Q: What does DFT (r2SCAN) give for Cu2MnGaSe4 in I-4?
A: The mean Cu Bader volume is 14.9 Å^3, the mean Mn Bader volume is 14.7 Å^3, the mean Ga Bader volume is 14.7 Å^3 and the mean Se Bader volume is 29.3 Å^3.

Q: What does DFT (r2SCAN) give for PtInSb in P4/nmm?
A: The dip position in the reflection spectrum is 510 nm and the reflectivity at the dip is 47 %.